DFT results

We ran r2SCAN+rVV10 on Sr<sub>6</sub>SbP<sub>2</sub>I<sub>3</sub> (space group No. 12) and found that its ΔH<sub>f</sub> is -1.64 eV atom⁻¹.
We ran DFT (r2SCAN) on Sn<sub>3</sub>Ga<sub>3</sub>In (space group No. 176) and found that its ΔH<sub>f</sub> is 0.20 eV atom⁻¹.
We ran DFT (r2SCAN) on Au<sub>5</sub>Pd<sub>5</sub>Ba<sub>2</sub> (space group No. 47) and found that its ΔH<sub>f</sub> is -0.55 eV atom⁻¹.
We ran DFT (r2SCAN) on AuFeCa<sub>2</sub>N (space group No. 123) and found that its ΔH<sub>f</sub> is -0.74 eV atom⁻¹.
We ran DFT (r2SCAN) on Al<sub>2</sub>ScY<sub>2</sub> (space group No. 71) and found that its ΔH<sub>f</sub> is -0.38 eV atom⁻¹.
We ran DFT (r2SCAN) on Rh2ZnAl8 (space group C2/m) and found that its ΔH<sub>f</sub> is -0.46 eV atom⁻¹.
We ran r2SCAN+rVV10 on PaRb<sub>2</sub>I<sub>5</sub>Cl (space group No. 107) and found that its ΔH<sub>f</sub> is -1.58 eV atom⁻¹.
When PuCdBa<sub>2</sub>O<sub>6</sub> (space group No. 14) is calculated with DFT (r2SCAN), the ΔH<sub>f</sub> is -2.70 eV atom⁻¹.
When FrF<sub>5</sub> (space group No. 15) is calculated with DFT (r2SCAN), the ΔH<sub>f</sub> is -0.99 eV atom⁻¹.
When CrBa<sub>2</sub>O<sub>4</sub> (space group No. 62) is calculated with r2SCAN+U, the ΔH<sub>f</sub> is -2.77 eV atom⁻¹.
We ran DFT (r2SCAN) on La8IrPt2C (space group P2/m) and found that its ΔH<sub>f</sub> is -0.61 eV atom⁻¹.
When InCoF<sub>5</sub> (space group No. 15) is calculated with r2SCAN+U, the ΔH<sub>f</sub> is -2.59 eV atom⁻¹.
When Ca<sub>9</sub>As<sub>3</sub>N<sub>2</sub> (space group No. 164) is calculated with DFT (r2SCAN), the ΔH<sub>f</sub> is -1.07 eV atom⁻¹.
When PuHg<sub>2</sub>TlBr<sub>8</sub> (space group No. 2) is calculated with r2SCAN+rVV10, the ΔH<sub>f</sub> is -1.02 eV atom⁻¹.
When AuTbSrTe<sub>3</sub> (space group No. 63) is calculated with r2SCAN+rVV10, the ΔH<sub>f</sub> is -1.39 eV atom⁻¹.
We ran r2SCAN+rVV10 on HgK<sub>4</sub>As<sub>2</sub> (space group No. 166) and found that its ΔH<sub>f</sub> is -0.55 eV atom⁻¹.